Simulation summary

Crystal	Symmetry	Case	Functional	Remark	Result	expt.
Sc3IrAl3Si2(10-10)	#189	-	r2SCAN meta-GGA	-	E_vac − EF 3.45 eV	-
Li2GeTe3(100)	#36	-	r2SCAN+rVV10	-	valence band maximum below the vacuum level 5.37 eV	-
CuPdS2	#53	temperature: 300	Boltzmann equation in PBEsol	without scattering by electrons; metallic, and in good metals electrons carry most of the heat; the lattice part leaves out scattering by electrons, so may be too high	directionally averaged lattice thermal conductivity κl at 300 K from the phonon BTE with PBEsol force constants 13.70 W/(m·K); lattice thermal conductivity along the least conductive direction at 300 K (BTE, PBEsol) 11.73 W/(m·K); lattice thermal conductivity anisotropy κ_max/κ_min at 300 K (PBEsol, BTE) 1.39	-
Hg5Se4S	#160	-	r2SCAN meta-GGA	-	bulk modulus 51 GPa	-
KGaTe2	#122	-	r2SCAN with the gap of HSE06, with independent particles	-	maximum refractive index over all polarization directions at a wavelength of 1550 nm 2.59	-
Ba2CuGa	R3m	-	r2SCAN, for the best-conducting or the mean polarisation	above a zero of ε1 at 0.34 eV that is too damped to count	lowest plasmon energy for the most conductive or the average polarisation 8.41 eV	-
CdZrN2	#156	-	G0W0 from r2SCAN (with r2SCAN's spin-orbit coupling added)	-	computed direct bandgap Eg,dir (G0W0 with SOC) 2.18 eV; computed direct QP gap minus fundamental QP gap (G_0W_0, SOC included) 0.00 eV	-
Sc3InO	Pm-3m	-	r2SCAN+rVV10	-	magnetic moment per atom 0.00 μ_B/atom	-
bixbyite In2O3	Ia-3	-	DD-r2SCANH with spin-orbit coupling	-	computed VBM–CBM gap 3.56 eV	band gap = 2.8 eV (cubic, direct)
Ba3Ir(CN)3	#176	-	phonons at Γ and the response to a field (r2SCAN)	-	zero-frequency dielectric constant ε(0) given to AMSET 13.4; effective polar phonon energy 27 meV	-
GdNbO4	#15	-	HSE06, on the structure from r2SCAN	-	optical dielectric constant ε∞ calculated with HSE06 4.31	-
Sc3GaO6	R-3	-	strained cells' stresses (r2SCAN)	-	longitudinal modulus CL as entered in AMSET 304 GPa	-
Co3Ni13	Im-3m	-	r2SCAN+rVV10	-	largest local moment 2.02 Bohr magnetons; magnetic polarization J 1.05 T; magnitude of the spin polarisation P at the Fermi energy 77 %; ferromagnetic stabilization energy relative to the lowest competing magnetic order 30 meV per magnetic atom	-
AuSi	#63	-	DFT (PBEsol)	-	density 8.59 g/cm^3; energy above the convex hull of competing phases -9 meV per atom; DOS at the Fermi level 0.05 per eV per atom	-
Sc4SbTe3	#139	-	r2SCAN+D4	-	ratio of the second-largest to the largest principal plasma energy 1; solar absorptance αs (flat surface) 57 %	-
Mn2AlCr3S8(01-12)	#166	-	r2SCAN meta-GGA	-	surface energy per unit area 0.79 J m-2	-